First-principles data

4H-silicon carbide, $\mathrm{N_{C}}$-$\mathrm{F_{C}}$ pair, 4H polytype, charge -1, spin 1/2, on the hexagonal site of C and the quasi-cubic site of C, about C1 symmetry, nucleus: F with 2 Si at 1.63 to 2.01 Å, part of the defect, 2.01 Å from the atom with the most spin | HSE (remark: in a test radical the isotropic part was over 25% off the all-electron value) | principal value of A(¹⁹F) with the smallest magnitude: -14.3 MHz | ¹⁹F principal hyperfine coupling constant (intermediate in magnitude): -15.7 MHz | largest-magnitude principal value of the ¹⁹F hyperfine tensor: 97.9 MHz | core-polarization contribution to the isotropic ¹⁹F hyperfine constant: -24.9 MHz
short-circuited NiAl/BaTiO$_{3}$/NiAl (001) heterostructure with Ni-terminated NiAl and with BaTiO$_{3}$ in the tetragonal P4mm phase, 17 cation planes thick, ending in TiO2, CsCl-type NiAl strained to fit the film, abrupt single-domain model | RPBE on r2SCAN+rVV10 geometries (remark: the same calculation in HSE06 missed its lab check; carriers spilled into the film in r2SCAN+rVV10, so barriers and fields reflect a pinned band edge, not the interface) | electron Schottky barrier height with polarization pointing away from the interface: 0.07 eV | Schottky barrier for electrons Φ$_{Bn}$ (P toward the contact): -0.26 eV | hole Schottky barrier height with polarization pointing away from the interface: 1.83 eV | hole SBH at the interface on the head side of the polarization vector: 2.16 eV
bare Cu(111), surface Cu atom (bonded to 9 Cu, and to Cl of the adsorbate; level with the adsorbate-free surface's top heavy atom; one of 9 alike) beside the adsorbed product of the step MoCl3* → MoCl2* + Cl* (earlier: MoCl5 dissociates at its bond to Cl, then the fragment gives Cl to the face), coverage 1.14 per nm² | r2SCAN ΔSCF on r2SCAN+rVV10 geometries (remark: its lab check passed, but had no case like this; the product may have lower forms) | Cu 2p3/2 binding energy (referenced to the Fermi level, calibrated to one measured line): 932.65 eV | Cu 2p3/2 chemical shift referenced to the substrate's own Cu 2p3/2 line: -0.16 eV | initial-state contribution to the Cu 2p3/2 core-level shift relative to the substrate peak: -0.37 eV | relaxation contribution to the Cu 2p3/2 chemical shift with respect to the substrate peak: 0.21 eV
HF/Si(100) at a coverage of 6.8 HF per nm² (starting from the clean p(2×2) buckled-dimer surface), recoil ejection of F from the surface, kick along the outward normal to the F atom, which has 1 F-Si bond to the surface and is outermost, 1.18 nm² cell at 0 K | RPBE on r2SCAN geometries (remark: the same calculation in r2SCAN missed its lab check on differences between elements' cohesive energies) | E$_{removal}$ (neutral F to infinite separation, unrelaxed): 6.41 eV
amorphous In-Ga-Zn oxide (In:Ga:Zn = 2:1:1), O atom (bonded to 1 In and 3 Zn; 3.12 Å from the defect) at an O vacancy (charge 0; the missing O was bonded to 1 In, 1 Ga and 2 Zn; nearest metals In at 1.5 Å, Ga at 1.8 Å, Zn at 1.8 Å, Zn at 2.8 Å and Ga at 3.7 Å) | r²SCAN (remark: such values missed their lab check; a learned potential made the glass) | ¹⁷O quadrupole coupling constant (C_Q): 2.00 MHz | EFG asymmetry parameter η: 0.64
Al-for-Co substitution at the fluorite CoSi$_{2}$ Σ3 (112)[1$\bar{1}$0] STGB, one solute atom per 1.04 nm² | RPBE (remark: not checked against measurements; the fracture surfaces are metastable) | effect of solute on work of separation, per solute atom, Rice-Wang (positive = cohesion-enhancing, negative = embrittling), ground-state solute site on either fracture surface: -1.87 eV
a-Al$_{2}$O$_{3}$ slab with 7.2 surface OH per nm², MoO2Cl2 adsorbed on a full inhibitor layer of chlorotrimethylsilane (bound by SiMe3Cl + H* → SiC3H9* + HCl; 2.7 per nm²), less one molecule per cell,, 1.11 nm² cell | r2SCAN+rVV10 (remark: one patch of a glass that a learned potential made; the slab has a lower form) | nearest-neighbor distance from the molecule's Mo to surface O: 2.28 Å | nearest-neighbor distance from the molecule's O to surface Al: 2.02 Å | vertical position of the precursor's Mo atom relative to the topmost non-hydrogen atom of the unperturbed layer, positive above: -1.4 Å | net Bader charge on the adsorbed molecule: -0.18 e
gas-phase reaction Al(CH2CHCH2)(CH3)2 → AlH(CH3)2 + CH2CCH2 | r2SCAN+rVV10//PBE0-D3(BJ) (remark: the same calculation in ωB97M-V missed its lab check on main-group barriers; the saddle lies below the separated products; a bond opens before this saddle, over an unknown barrier) | ΔH‡(298 K), single step: 173.6 kJ mol⁻¹
hydroxylated bixbyite In2O3(111), with 3.4 bridging OH per nm², C atom (in C3H9Si; bonded to 3 H and Si; one of 3 alike) of the adsorbed product of the step O-H* + SiMe3(NMe2) → O-SiMe3* + HNMe2, coverage 0.56 per nm² | r2SCAN on r2SCAN+rVV10 geometries (remark: the product may have lower forms) | ground-state q$_{Bader}$(C): -0.71 e | final-state Bader charge of C, including the core-hole charge: -1.39 e | Bader electrons gained by the adsorbate upon core-hole creation (overestimates the charge transfer): 0.11 | initial-state ΔBE(C 1s) range across like atoms (max − min): 0.38 eV
ZrO$_{2}$ (Pca2₁) doped with Ge at 6.25% of the cation sublattice, (001) film at -3% biaxial strain, one quasi-random Zr30Ge2O64 cell, uniform polarization reversal with the polar and spacer layers swapping roles | HSE06 on r2SCAN+rVV10 geometries (remark: not checked against measurements) | energy barrier for polarization reversal: 23.4 meV per formula unit
gas-phase reaction Hf(CH3O)3Cp + cyclo[NHSiH2NHSiH2] → Hf(cyclo[NSiH2NHSiH2])(CH3O)3 + CpH, second reactant: a molecular model of a silazane ring of two Si; surface modeled: silicon nitride | ωB97M-V//ωB97X-D3(BJ) | Eckart tunneling correction factor for the highest transition state at 100 °C: 1.8 | Eckart tunneling correction factor for the highest transition state at 200 °C: 1.4 | Eckart tunneling correction factor for the highest transition state at 300 °C: 1.3 | Eckart tunneling correction factor for the highest transition state at 400 °C: 1.2
5-layer stack of BN in Ab Bc Ca Ac Cb stacking, sites lettered from the bottom, anions in capitals | rev-vdW-DF2 with spin-orbit coupling (remark: not checked against measurements) | E$_{C}$(M) − E$_{vac}$,top: -1.657 eV | projected weight of the lowest-energy conduction band state on layer 1 from the bottom: 2 % | projected weight of the lowest-energy conduction band state on layer 2 from the bottom: 13 % | projected weight of the lowest-energy conduction band state on layer 3 from the bottom: 35 % | projected weight of the lowest-energy conduction band state on layer 4 from the bottom: 36 % | projected weight of the lowest-energy conduction band state on layer 5 from the bottom: 13 %
cubic diamond (carbon), $\mathrm{Ni_{C}}$, charge +1, 1 unpaired electron | r²SCAN (remark: rough, as its spin state depends on the k-points; rough, as a distortion around the defect is nearly unstable) | on-site force constant of Ni along the softest direction: 29.0 eV/Å² | Ni self-force constant in the principal direction of intermediate stiffness: 29.0 eV/Å² | Ni self-force constant along the stiffest principal axis: 41.2 eV/Å²
single Zn_Si defect 0.4 Å beneath the Si-terminated NbSi$_{2}$(10$\bar{1}$2) surface | BEEF-vdW on rescaled rev-vdW-DF2 geometries (remark: the same calculation in rev-vdW-DF2 missed its lab check on pure metals) | formation energy of substitutional Zn on the Si site (referenced to the elemental solids): 0.62 eV | E$_{seg}$ (vs. equivalent site 4.1 Å deep, negative when this site is preferred): -0.58 eV
gaseous SiH3(NHMe), name: (methylamino)silane | ωB97X-D3(BJ) | zero-point vibrational energy: 2.168 eV
reaction Rh(EtCp)(cod)* → Rh(cyclo[CCH2CH2CHCHCH2CH2CH])(EtCp)* + H* on Rh(211), cod: 1,5-cyclooctadiene | rev-vdW-DF2 | stretched C-H bond length in the TS geometry (bond breaking): 1.57 Å | absolute value of the transition-state imaginary frequency, frozen slab: 742 cm⁻¹ | net Bader charge of the adsorbate at the transition state: -0.18 e | ZPVE correction to the forward barrier height: -0.12 eV
additional antimony atom in the amorphous SiO$_{2}$ matrix, mean over cells' lowest sites | r2SCAN+rVV10 on r2SCAN geometries (remark: not checked against measurements; a learned potential made the glass) | ε(3+/2+) − E$_{v}$: 0.54 eV | ε(2+/+) − E$_{v}$: 1.43 eV | ε(+/0) − E$_{v}$: 2.71 eV | ε(0/−) − E$_{v}$: 5.05 eV
reduced-density amorphous InGaZnO$_{4}$ (ρ = 5.53 g cm⁻³), O vacancy (charge +1; the missing O was bonded to 1 In, 1 Ga and 1 Zn; nearest metals Ga at 1.7 Å, Zn at 1.9 Å, In at 2.3 Å, Ga at 2.8 Å and Ga at 3.3 Å) | LAK on r2SCAN geometries (remark: not checked against measurements; a learned potential made the glass; this form is never the stable one in HSE06) | second-moment width √M$_{2}$ of the full In, Ga and H ESR hyperfine envelope: 67.2 mT | standard deviation of the complete electron paramagnetic resonance line shape from hyperfine coupling to all indium, gallium and hydrogen nuclei but the single largest contributor: 14.2 mT | PR_spin (fraction of cell, ≈170 atoms): 0.047
bare Mo(110), reaction [C5H4N]* + Mo(cht)(CO)3 → [C5H4N]Mo(cht)(CO)2* + CO (Mo(cht)(CO)3 = tricarbonyl(cycloheptatriene)molybdenum) at a full inhibitor layer of pyridine (bound by pyridine → C5H4N* + ½ H2; 4.6 per nm²), 1.54 nm² cell, gas at 10 Pa | transition-state theory on optB88-vdW//r2SCAN+rVV10 (remark: not checked against measurements; a higher saddle may lie on the way; a spectator ligand has slipped on or left its metal; from a constrained structure, not a true saddle; with estimated vibrations) | log₁₀ of the net reaction rate per surface site (s⁻¹) at 150 °C, side reactions ignored: -53.3 | log₁₀ of the net reaction rate per surface site (s⁻¹) at 250 °C, side reactions ignored: -43.9 | log₁₀ of the net reaction rate per surface site (s⁻¹) at 350 °C, side reactions ignored: -37.4
CaCu$_{2}$Sn$_{2}$ [C2/m, monoclinic], r2SCAN structure, axes b < c < a | LAK + Boltzmann transport with a constant mean free path (remark: the same calculation in r2SCAN missed its lab check) | direction-averaged ordinary low-field Hall coefficient R$_{H}$ at 295 K (negative for electrons): 2.31 ×10⁻¹⁰ m³/C
amorphous WO$_{3}$ surface bearing 4.1 OH groups per square nanometer, a model of the native oxide on W metal, reaction [C4H12NSi]H* + Hf(NMe2)4 → [C4H12NSi]Hf(NMe2)3* + HNMe2 (Hf(NMe2)4 = tetrakis(dimethylamido)hafnium) at a full inhibitor layer of bis(dimethylamino)dimethylsilane (bound by SiMe2(NMe2)2 + 2 H* → SiC4H13N* + C2H7N; 2.0 per nm²), 1.46 nm² cell, gas at 10 Pa | transition-state theory on HSE06-D3(BJ)//r2SCAN+rVV10 (remark: not checked against measurements; one patch of a glass that a learned potential made; other bonds change too; the reference layer relaxed to a lower form; with estimated vibrations) | −k$_{B}$ d ln k$_{des}$/d(1/T) of the gaseous product at 250 °C: 0.74 eV | 250 °C desorption rate constant of the gaseous product, as log10(k/s⁻¹): 10.0
L10 PdZn [P4/mmm, tetragonal] | r2SCAN + spin-orbit coupling + Boltzmann transport (remark: the same calculation in r2SCAN missed its lab check) | ρ$_{a}$(295 K), phonon-limited: 4.98 micro-ohm cm | ρ$_{c}$(295 K), phonon-limited: 2.66 micro-ohm cm | orientationally averaged phonon-limited resistivity at 295 K: 3.86 micro-ohm cm
methyl-functionalized amorphous SiO$_{2}$ (model of SiOCH) with 2.8 Si-CH$_{3}$/nm² and 1.4 OH/nm², reaction OH* + pyrrole → NC4H4* + H2O, 1.45 nm² cell | r2SCAN+rVV10 (remark: one patch of a glass that a learned potential made; the slab may have a lower form) | Bader charge of the reacting Si atom at the transition state: 3.34 e | Bader charge of the reacting O atom at the transition state: -1.34 e | Bader charge of the reacting N atom at the transition state: -1.47 e | Bader charge of the reacting H atom at the transition state: 0.60 e
amorphous In-Ga-Zn oxide (In:Ga:Zn = 1:3:2), In atom (bonded to 5 O at 2.06 to 2.31 Å), defect-free, quenched sample 4 | HSE06 on r2SCAN geometries (remark: such values missed their lab check, which had only other elements; a learned potential made the glass; the sign means little, as η is near 1) | ¹¹⁵In quadrupole coupling C_Q (eQV_zz/h): -190 MHz
amorphous indium gallium oxide with an atomic In:Ga ratio of 1:1, O atom (bonded to 3 In and 1 Ga; 3.62 Å from the defect) at interstitial H (charge -1; as H on metal; nearest metals Ga at 1.5 Å, In at 1.9 Å, In at 3.1 Å, Ga at 3.2 Å and Ga at 3.2 Å) | HSE06 on r2SCAN geometries (remark: such values missed their lab check; a learned potential made the glass; usually not the lowest form at this charge) | ¹⁷O quadrupole coupling constant (C_Q): 3.66 MHz
free-standing Hf$_{0.5}$Zr$_{0.5}$O$_{2}$ slab (parent phase: tetragonal P42/nmc, orientation: (101), cation layers: 6), indexed on a 3.6 × 3.6 × 5.2 Å cell, Hf and Zr in alternate planes, bare, doped with 1 Ge for Hf per 45 Å² cell, dopants in the second cation layer | r2SCAN on r2SCAN+rVV10 geometries (remark: the same calculation in r2SCAN+rVV10 missed its lab check) | segregation energy from the film's middle (negative if favorable): 0.004 eV per Ge
SiO$_{2}$ on strain-relaxed Si$_{0.25}$Ge$_{0.75}$(001), mean line of the regular Si atoms inside the Si0.25Ge0.75 in a stack | HSE06 ΔSCF (remark: one small model of the interface; the alloy is an ordered stand-in) | energy separation between the Si 2p core level and the Si$_{0.25}$Ge$_{0.75}$ VBM, after calibration to one experimental XPS peak: 99.74 eV
B-Nb2O5 [C2/c], Ca on Nb's site | HSE (remark: a charge may not be stable; the host's gap is unsure) | ε(−/2−) − E$_{v}$: 1.24 eV | E$_{c}$ − ε(−/2−): 2.93 eV | ε(2−/3−) − E$_{v}$: 1.36 eV | E$_{c}$ − ε(2−/3−): 2.81 eV
YAG garnet, $\mathrm{Mg_{Al}}$, on the 16a site with 6 O neighbours at a mean 1.92 Å, in the growth that favours it most, with chemical potentials relative to the elements of -4.85 eV for Mg and -6.85 eV for Al | r2SCAN with HSE06 band edges + a polaron self-interaction correction (remark: not checked against measurements) | formation energy E$_{f}$ of the defect with charge 0 for a Fermi level at the top of the valence band: 1.88 eV
hexagonal 2H-WS$_{2}$ (P63/mmc) with W sites 3.12% occupied by Ta (5.7×10²⁰ dopants/cm³), bulk layered crystal, periodic array of neutral dopants, at the undoped r2SCAN+rVV10 lattice, no spin-orbit coupling | HSE06 on r2SCAN+rVV10 geometries (remark: this method missed its lab check) | m$_{opt}$,c of the pristine host under rigid-band hole doping to the same carrier concentration: 0.861 m_0 | rigid-band in-plane (⊥ c) optical effective mass of the undoped host at the same hole density: 0.659 m_0
amorphous Si3N4 with 4.3 NH2 and 4.3 NH per nm², RuO4 adsorbed on a full inhibitor layer of acetylacetone (enol) (bound by Hacac + NH2* → C5H7O2* + NH3; 3.4 per nm²), 1.16 nm² cell | transition-state theory on rev-vdW-DF2//r2SCAN+rVV10 (remark: not checked against measurements; one patch of a glass that a learned potential made; the slab has a lower form; with estimated vibrations) | molecular desorption activation energy from the local Arrhenius slope at 250 °C: 0.29 eV | log10[k$_{des}$,mol (s⁻¹)] at 150 °C: 11.9 | log10[k$_{des}$,mol (s⁻¹)] at 250 °C: 12.6 | log10[k$_{des}$,mol (s⁻¹)] at 350 °C: 13.1
HfO$_{2}$ (Pca2₁) doped with Ti at 6.25% of the cation sublattice, (001) film at +2% biaxial strain, one quasi-random Hf30Ti2O64 cell | GGA-PBEsol (remark: not checked against measurements) | computed band-gap energy (counting any defect levels): 3.03 eV